Computed values

Within r2SCAN+SOC, a (100) slab of orthorhombic iridium palladium germanide (IrPdGe₂) (Pmn2₁) (10.9 Å film) (remark: doubtful: it includes the strain energy of another functional's geometry) is found to have a γ_surf of 1.61 J/m^2.
Within PET-MAD-S 1.6 (machine-learned potential), the (100) surface of HfPd2Si2 (I4/mmm) (3.9 Å film) is found to have a γ_surf of 1.76 J/m^2.
Within r2SCAN+rVV10, a neutral Ni vacancy in LaNiAgSi2 (P4/nmm) (30-atom cell) is found to have a mean density of states in a window of roughly ±0.4 eV centred on E_F of 0.386 states/eV per atom.
Within PBEsol, a (010) surface slab of Ge₉C (about 8 Å thick, with Si for the outermost Ge) is found to have a mean NN distance of 2.243 Å, a separation of the outermost nuclei along the surface normal of 6.798 Å and a nearest-neighbour distance from a substitution site to the rest of the slab of 2.406 Å.
Within MACE-MPA-0 (machine-learned potential), Zr2Pt2SnSi (R3m) is found to have an elastic stiffness c44 of 53.30 GPa, a Poisson's ratio ν_H in the Hill approximation of 0.339, a polycrystalline P-wave velocity of 4.867 km s⁻¹, an isotropic aggregate V_S of 2.404 km s⁻¹ and a Debye characteristic temperature from elastic data of 293.4 K.
A (100) slab of tetragonal gallium aluminum antimonide (Ga₂Al₃Sb₅) (I4̄m2) (6.5 Å film) was studied in HISS, where its CBM depth below vacuum equals 4.65 eV.
Within LDA, Cd substituting for Sb in SnSb2Te4 (R-3m) (1 in 8) is found to have a theoretical largest energy gap near the Fermi level of 0.390 eV and a theoretical gap between the highest occupied and lowest unoccupied levels of 0.000 eV.
monoclinic intermetallic Ag₂CuAl₄ (Cm) was studied in mBEEF, where its mean density of states in a window of roughly ±0.4 eV centred on E_F equals 0.304 states/eV per atom.
Within BEEF-vdW, a neutral Ga-on-Ir antisite in BaIrGa6 (P4/mmm) (32-atom cell, from the pure elements) (remark: doubtful: it includes the strain energy of another functional's geometry) is found to have a formation energy of 1.04 eV.
Bi substituting for Zr (13-fold site) in Zr6ZnN (P-1) (1 in 18) was studied in HISS, where its mean density of states in a window of roughly ±0.4 eV centred on E_F equals 0.496 states/eV per atom.
trigonal AsSCl (P3m1) was studied in HSE06+D3(BJ), where its elastic stiffness c33 equals 36.00 GPa, its elastic stiffness c44 equals 10.82 GPa and its Poisson's ratio ν_H in the Hill approximation equals 0.276.
Within HSE06, a (101̄0) slab of hexagonal intermetallic Nb₂NiAl₃ (P6₃/mmc) (8.9 Å film) is found to have a theoretical bandgap of 0.00 eV.
Within HSE06, a (110) slab of orthorhombic Bi₂SeO₆ (Ccce) (10.7 Å film) is found to have a γ_surf of 0.10 J/m^2.
Within HSE06, cubic Laves phase Rh₂Sm is found to have a mean density of states in a window of roughly ±0.4 eV centred on E_F of 1.537 states/eV per atom, a spin polarisation in the vicinity of the Fermi level of 75.45 % and a maximum local spin moment of 5.490 Bohr magnetons.
A two-dimensional crystal of monoclinic gallium selenide (Ga₂Se₅) (C2/m) (2 layers) was studied in MGGAC, where its CBM depth below vacuum equals 3.85 eV.
Within PBEsol, rhombohedral sodium neodymium selenide (NaNdSe₂) (R3̄m) is found to have a formation energy of -1.64 eV/atom.
Within r²SCAN, a neutral vacant C site in rhombohedral SnMgC₂O₆ (R3̄) (40-atom cell) is found to have a theoretical largest energy gap near the Fermi level of 2.985 eV and a theoretical gap between the highest occupied and lowest unoccupied levels of 0.632 eV.
Within MACE-MPA-0 (machine-learned potential), an Al-for-Hg substitution in orthorhombic HgKC₂N₂I (Cmcm) (1 in 6) (remark: doubtful: it relaxed to a cell whose proportions differ from the given one's by over 8%) is found to have an energy of substitution of -1.49 eV.
Within r²SCAN, a neutral vacant Rh site in cubic intermetallic YRhZn₄ (F4̄3m) (24-atom cell, from the pure elements) is found to have a formation energy of 3.16 eV.
Ru substituting for Bi in skippenite (Bi2Se2Te) (R-3m) (1 in 14) was studied in r2SCAN+rVV10, where its energy of substitution equals 1.39 eV.
Within EAM (force field), the (110) surface of AuPb3 (I-42m) (8.5 Å film) is found to have a γ_surf of 0.43 J/m^2.
trigonal rubidium potassium rhodium chloride (Rb₂KRhCl₆) (P3̄m1) was studied in vdW-DF-cx (remark: doubtful: it includes the strain energy of another functional's geometry), where its formation energy equals -1.59 eV/atom.
Within PBEsol, a N-for-S substitution in tetragonal Ba₂Ca₂SbBiS (I4mm) (1 in 5) (remark: doubtful) is found to have an energy of substitution of 1.79 eV.
Within HSE06, a (010) slab of monoclinic titanium molybdenum niobium carbide (TiMo₂NbC₄) (C2/m) (6.1 Å film) is found to have a mean density of states in a window of roughly ±0.2 eV centred on E_F of 0.363 states/eV per atom.